Computed values

At the HSE06 + SOC level, In0.9375Al0.0625As0.9375Sb0.0625/In0.375Al0.625As0.75Sb0.25 on GaSb(001) shows a conduction band offset of In0.375Al0.625As0.75Sb0.25 with respect to In0.9375Al0.0625As0.9375Sb0.0625 of 0.735 eV, a valence band offset of In0.9375Al0.0625As0.9375Sb0.0625 with respect to In0.375Al0.625As0.75Sb0.25 of -0.0206 eV, a calculated bandgap of In0.9375Al0.0625As0.9375Sb0.0625 of 0.298 eV and a calculated bandgap of In0.375Al0.625As0.75Sb0.25 of 1.01 eV.
According to HSE06 + SOC, the ZnxCd1−xSe (x = 0.4375)/Hg0.3125Cd0.0625Mg0.625S0.3125Se0.6875 heterojunction on InP(001) has a conduction band offset of Hg0.3125Cd0.0625Mg0.625S0.3125Se0.6875 with respect to Zn0.4375Cd0.5625Se of -0.0107 eV, a valence band offset of Zn0.4375Cd0.5625Se with respect to Hg0.3125Cd0.0625Mg0.625S0.3125Se0.6875 of 0.394 eV, a calculated bandgap of Zn0.4375Cd0.5625Se of 1.68 eV and a calculated bandgap of Hg0.3125Cd0.0625Mg0.625S0.3125Se0.6875 of 2.07 eV.
According to HSE06 + SOC, In0.75Al0.25P/In0.4375Ga0.5625As on In0.4375Ga0.5625As(001) has a conduction band offset of In0.4375Ga0.5625As with respect to In0.75Al0.25P of -0.611 eV, a valence band offset of In0.75Al0.25P with respect to In0.4375Ga0.5625As of -0.528 eV, a calculated bandgap of In0.75Al0.25P of 1.85 eV and a calculated bandgap of In0.4375Ga0.5625As of 0.710 eV.
At the HSE06 + SOC level, the GaAs1−xSbx (x = 0.625)/InxGa1−xAs (x = 0.6875) heterojunction on GaAs0.375Sb0.625(001) shows a conduction band offset of In0.6875Ga0.3125As with respect to GaAs0.375Sb0.625 of -0.580 eV, a valence band offset of GaAs0.375Sb0.625 with respect to In0.6875Ga0.3125As of 0.425 eV, a calculated bandgap of GaAs0.375Sb0.625 of 0.616 eV and a calculated bandgap of In0.6875Ga0.3125As of 0.461 eV.
At the HSE06 + SOC level, the InxGa1−xAs (x = 0.5)/In0.75Al0.125Ga0.125As0.3125P0.6875 heterojunction on InP(001) shows a conduction band offset of In0.75Al0.125Ga0.125As0.3125P0.6875 with respect to In0.5Ga0.5As of 0.316 eV, a valence band offset of In0.5Ga0.5As with respect to In0.75Al0.125Ga0.125As0.3125P0.6875 of 0.306 eV, a calculated bandgap of In0.5Ga0.5As of 0.652 eV and a calculated bandgap of In0.75Al0.125Ga0.125As0.3125P0.6875 of 1.27 eV.
According to HSE06 + SOC, the AlxGa1−xAs (x = 0.125)/InxGa1−xAs (x = 0.1875) heterojunction on GaAs(110) has a conduction band offset of In0.1875Ga0.8125As with respect to Al0.125Ga0.875As of -0.212 eV, a valence band offset of Al0.125Ga0.875As with respect to In0.1875Ga0.8125As of -0.172 eV, a calculated bandgap of Al0.125Ga0.875As of 1.44 eV and a calculated bandgap of In0.1875Ga0.8125As of 1.06 eV.
At the HSE06 + SOC level, the CdSe/ZnTe heterojunction on ZnTe(001) shows a conduction band offset of ZnTe with respect to CdSe of 1.38 eV, a valence band offset of CdSe with respect to ZnTe of -0.768 eV, a calculated bandgap of CdSe of 1.38 eV and a calculated bandgap of ZnTe of 1.99 eV. In the lab, the interface of ZnTe with CdSe shows a conduction band offset of 1.35 eV (ZnTe's edge is the higher, film). In the lab, the interface of ZnTe with CdSe (zincblende) shows a valence band offset of 0.64 eV (in size, film, type II alignment, x-ray photoelectron spectroscopy).
At the HSE06 + SOC level, the AlxGa1−xN (x = 0.125)/AlxGa1−xN (x = 0.9375) heterojunction on AlN(0001) shows a conduction band offset of Al0.9375Ga0.0625N with respect to Al0.125Ga0.875N of 1.15 eV, a calculated bandgap of Al0.125Ga0.875N of 3.58 eV and a calculated bandgap of Al0.9375Ga0.0625N of 5.47 eV.
At the HSE06 + SOC level, the AlSb/In0.625Ga0.375P0.5Sb0.5 heterojunction on GaSb(001) shows a conduction band offset of In0.625Ga0.375P0.5Sb0.5 with respect to AlSb of -0.735 eV, a valence band offset of AlSb with respect to In0.625Ga0.375P0.5Sb0.5 of -0.0949 eV, a calculated bandgap of AlSb of 1.46 eV and a calculated bandgap of In0.625Ga0.375P0.5Sb0.5 of 0.627 eV.
At the HSE06 + SOC level, the InSb/InxAl1−xSb (x = 0.875) heterojunction on In0.875Al0.125Sb(001) shows a conduction band offset of In0.875Al0.125Sb with respect to InSb of 0.133 eV, a valence band offset of InSb with respect to In0.875Al0.125Sb of 0.0723 eV, a calculated bandgap of InSb of 0.0995 eV and a calculated bandgap of In0.875Al0.125Sb of 0.305 eV.
According to HSE06 + SOC, the InxGa1−xAs (x = 0.3125)/In0.125Ga0.875As0.75Sb0.25 heterojunction on GaAs(001) has a conduction band offset of In0.125Ga0.875As0.75Sb0.25 with respect to In0.3125Ga0.6875As of 0.216 eV, a valence band offset of In0.3125Ga0.6875As with respect to In0.125Ga0.875As0.75Sb0.25 of -0.341 eV, a calculated bandgap of In0.3125Ga0.6875As of 0.878 eV and a calculated bandgap of In0.125Ga0.875As0.75Sb0.25 of 0.754 eV.
According to HSE06 + SOC, the AlxGa1−xN (x = 0.4375)/In0.1875Al0.3125Ga0.5N heterojunction on GaN(0001) has a conduction band offset of In0.1875Al0.3125Ga0.5N with respect to Al0.4375Ga0.5625N of -0.643 eV, a calculated bandgap of Al0.4375Ga0.5625N of 4.00 eV and a calculated bandgap of In0.1875Al0.3125Ga0.5N of 3.08 eV.
At the a dielectric-dependent hybrid + SOC level, β-Al0.25Ga1.75O3/β-Al0.75In0.5Ga0.75O3 on β-Al0.25Ga1.75O3(001) shows a conduction band offset of β-Al0.75In0.5Ga0.75O3 with respect to β-Al0.25Ga1.75O3 of -0.162 eV, a calculated bandgap of β-Al0.25Ga1.75O3 of 5.30 eV and a calculated bandgap of β-Al0.75In0.5Ga0.75O3 of 4.99 eV.
At the a dielectric-dependent hybrid + SOC level, the NaTaO3/BaxSr1−xTiO3 (x = 0.5) heterojunction on Ba0.5Sr0.5TiO3(001) (remark: this method failed a lab check: barrier for electrons) shows a conduction band offset of Ba0.5Sr0.5TiO3 with respect to NaTaO3 of -0.420 eV.
At the HSE06 + SOC level, ZnSe/Zn0.3125Cd0.1875Mg0.5Se on CdS(001) shows a conduction band offset of Zn0.3125Cd0.1875Mg0.5Se with respect to ZnSe of 0.0765 eV, a valence band offset of ZnSe with respect to Zn0.3125Cd0.1875Mg0.5Se of 0.499 eV, a calculated bandgap of ZnSe of 2.05 eV and a calculated bandgap of Zn0.3125Cd0.1875Mg0.5Se of 2.63 eV.
At the HSE06 + SOC level, the GaAs/In0.125Al0.5Ga0.375As0.6875P0.3125 heterojunction on GaAs(001) shows a conduction band offset of In0.125Al0.5Ga0.375As0.6875P0.3125 with respect to GaAs of 0.254 eV, a valence band offset of GaAs with respect to In0.125Al0.5Ga0.375As0.6875P0.3125 of 0.406 eV, a calculated bandgap of GaAs of 1.30 eV and a calculated bandgap of In0.125Al0.5Ga0.375As0.6875P0.3125 of 1.96 eV.
At the HSE06 + SOC level, the GaAs1−xPx (x = 0.375)/Al0.5625Ga0.4375As0.9375P0.0625 heterojunction on GaAs0.6875P0.3125(001) shows a conduction band offset of Al0.5625Ga0.4375As0.9375P0.0625 with respect to GaAs0.625P0.375 of -0.0754 eV, a valence band offset of GaAs0.625P0.375 with respect to Al0.5625Ga0.4375As0.9375P0.0625 of 0.157 eV, a calculated bandgap of GaAs0.625P0.375 of 1.78 eV and a calculated bandgap of Al0.5625Ga0.4375As0.9375P0.0625 of 1.86 eV.
According to HSE06 + SOC, the Al0.25Ga0.75As0.75P0.25/AlxGa1−xAs (x = 0.9375) heterojunction on AlAs0.8125P0.1875(001) has a conduction band offset of Al0.9375Ga0.0625As with respect to Al0.25Ga0.75As0.75P0.25 of -0.226 eV, a valence band offset of Al0.25Ga0.75As0.75P0.25 with respect to Al0.9375Ga0.0625As of 0.294 eV, a calculated bandgap of Al0.25Ga0.75As0.75P0.25 of 1.86 eV and a calculated bandgap of Al0.9375Ga0.0625As of 1.93 eV.
At the HSE06 + SOC level, Al0.75Ga0.25P/In0.0625Ga0.9375As on GaAs(001) shows a conduction band offset of In0.0625Ga0.9375As with respect to Al0.75Ga0.25P of 0.110 eV, a valence band offset of Al0.75Ga0.25P with respect to In0.0625Ga0.9375As of -0.767 eV, a calculated bandgap of Al0.75Ga0.25P of 1.85 eV and a calculated bandgap of In0.0625Ga0.9375As of 1.19 eV.
At the HSE06 + SOC level, the MgS1−xSex (x = 0.0625)/Hg0.4375Zn0.5625S0.4375Se0.4375Te0.125 heterojunction on InP(001) shows a conduction band offset of Hg0.4375Zn0.5625S0.4375Se0.4375Te0.125 with respect to MgS0.9375Se0.0625 of -1.63 eV, a valence band offset of MgS0.9375Se0.0625 with respect to Hg0.4375Zn0.5625S0.4375Se0.4375Te0.125 of -1.49 eV, a calculated bandgap of MgS0.9375Se0.0625 of 4.12 eV and a calculated bandgap of Hg0.4375Zn0.5625S0.4375Se0.4375Te0.125 of 0.998 eV.
At the HSE06 + SOC level, the AlSb/InAs1−xSbx (x = 0.125) heterojunction on Al0.625Ga0.375Sb(001) shows a conduction band offset of InAs0.875Sb0.125 with respect to AlSb of -1.43 eV, a valence band offset of AlSb with respect to InAs0.875Sb0.125 of 0.0443 eV, a calculated bandgap of AlSb of 1.51 eV and a calculated bandgap of InAs0.875Sb0.125 of 0.128 eV.
At the HSE06 + SOC level, the GaAs1−xSbx (x = 0.3125)/AlAs1−xSbx (x = 0.625) heterojunction on In0.9375Al0.0625P(001) shows a conduction band offset of AlAs0.375Sb0.625 with respect to GaAs0.6875Sb0.3125 of 0.478 eV, a valence band offset of GaAs0.6875Sb0.3125 with respect to AlAs0.375Sb0.625 of 0.207 eV, a calculated bandgap of GaAs0.6875Sb0.3125 of 0.684 eV and a calculated bandgap of AlAs0.375Sb0.625 of 1.37 eV.
According to HSE06 + SOC, the GaAs1−xPx (x = 0.4375)/Al0.5Ga0.5As0.5P0.5 heterojunction on GaAs0.5625P0.4375(001) has a conduction band offset of Al0.5Ga0.5As0.5P0.5 with respect to GaAs0.5625P0.4375 of -0.217 eV, a valence band offset of GaAs0.5625P0.4375 with respect to Al0.5Ga0.5As0.5P0.5 of 0.326 eV, a calculated bandgap of GaAs0.5625P0.4375 of 1.92 eV and a calculated bandgap of Al0.5Ga0.5As0.5P0.5 of 2.03 eV.
At the HSE06 + SOC level, the InxAl1−xAs (x = 0.8125)/InAs heterojunction on InAs(001) shows a conduction band offset of InAs with respect to In0.8125Al0.1875As of -0.240 eV, a valence band offset of In0.8125Al0.1875As with respect to InAs of -0.0493 eV, a calculated bandgap of In0.8125Al0.1875As of 0.589 eV and a calculated bandgap of InAs of 0.300 eV.